DFT results

Al$_7$Ti (Fm-3m), Ti$_{Al}$[0] center (next to 10 Al and 2 Ti), titanium-rich, 32 atoms/cell | DFT (LDA) (remark: doubtful: it includes the strain energy of another functional's geometry) | E$_f$ -1.01 eV
Br$_6$Ca$_2$Hg (C2/m), Br$_{i}$[0] center, 27 atoms per supercell, pure elements as reference | r2SCAN+D3(BJ) (remark: doubtful) | E$_f$ 1.03 eV
AuMnO$_3$ (P2$_1$/m), H$_{i}$[0] center, 30 atoms per supercell, pure elements as reference | DFT-PBEsol (remark: not the ground state; doubtful: it relaxed to a cell whose proportions differ from the given one's by over 8%) | E$_f$ -0.61 eV
Au$_2$CuPd$_5$ (Pbam), Pd$_{Cu}$[0] center, 32 atoms per supercell, pure elements as reference | optB88-vdW (remark: doubtful: it includes the strain energy of another functional's geometry) | E$_f$ 0.35 eV
VCrMnSi (F-43m), neutral V vacancy, 32-atom cell, from the pure elements | DFT-r2SCAN (remark: doubtful) | E$_f$ 1.68 eV
BaPd6Ge4 (P-6m2), neutral Ge interstitial, 33-atom cell, from the pure elements | optB88-vdW (remark: doubtful: it includes the strain energy of another functional's geometry) | E$_f$ 3.42 eV
C$_2$GaZr$_4$ (Cmcm), V$_{Ga}$[0] center, 42 atoms per supercell, pure elements as reference | DFT-PBEsol | E$_f$ 2.74 eV
Ti4CuGaN2 (P-6m2), neutral Ti vacancy (site 1 of 2), 32-atom cell, from the pure elements | DFT-r2SCAN | E$_f$ 3.51 eV